According to r²SCAN+rVV10, neutral Ni on the Co site (11-fold site) in trigonal Fe2Co2PtNi (P3m1) (36-atom cell) has a density of states within about 0.4 eV of the Fermi level of 0.549 states/eV per atom, a spin polarisation near the Fermi level of -54.69 %, a net spin moment of the cell of 62.18 μB and a largest spin moment on one atom of 3.130 μB.
At the hybrid DFT (HSE06) level, tetragonal HfAuAg (P4/nmm) shows a density of states within about 0.4 eV of the Fermi level of 0.343 states/eV per atom.
According to DFT-PBEsol, a substitutional Ge impurity at the Ga site (site 1 of 2) in cubic Fe2GaAl (Pm-3m) (1 in 8) has a density of states within about 0.4 eV of the Fermi level of 1.106 states/eV per atom, a spin polarisation near the Fermi level of -52.72 %, a net spin moment of the cell of 9.345 μB and a largest spin moment on one atom of 0.712 μB.
According to DFT (r2SCAN), a neutral missing In atom (next to 4 P) in rhombohedral In3GaP2Sb2 (R3m) (32-atom cell) has a density of states within about 0.4 eV of the Fermi level of 0.260 states/eV per atom.
At the N12 level, rhombohedral Ba2NiP (R3m) shows a density of states within about 0.4 eV of the Fermi level of 0.643 states/eV per atom.
According to DFT (LDA), a substitutional Cl impurity at the S site (site 2 of 2) in trigonal Hf2TaS4Se2 (P-3m1) (1 in 16) has a density of states within about 0.4 eV of the Fermi level of 0.326 states/eV per atom.
At the HSEsol level, orthorhombic Ag2HgSnSe2Te2 (Fmm2) (remark: doubtful: the average over energy may be far from the value at the Fermi level itself, and can even change the other way) shows a density of states within about 0.4 eV of the Fermi level of 0.056 states/eV per atom.
At the optB86b-vdW level, orthorhombic Ti2Ga (Cmcm) shows a density of states within about 0.4 eV of the Fermi level of 1.067 states/eV per atom.
At the rSCAN level, Hf2TlC MAX phase shows a density of states within about 0.4 eV of the Fermi level of 0.258 states/eV per atom.
At the DFT-PBEsol level, neutral In on the La site (18-fold site) in monoclinic La3Au8In3 (C2/m) (28-atom cell) shows a density of states within about 0.4 eV of the Fermi level of 0.480 states/eV per atom.
According to vdW-DF3-opt1, trigonal RuNiCu8Al2 (P3m1) has a density of states within about 0.4 eV of the Fermi level of 0.540 states/eV per atom.
According to DFT-PBEsol, a neutral missing Rh atom (next to 12 Rh) in tetragonal FeRh4 (I4/mmm) (25-atom cell) (remark: not the ground state) has a density of states within about 0.4 eV of the Fermi level of 1.357 states/eV per atom, a spin polarisation near the Fermi level of 3.88 % and a largest spin moment on one atom of 2.511 μB.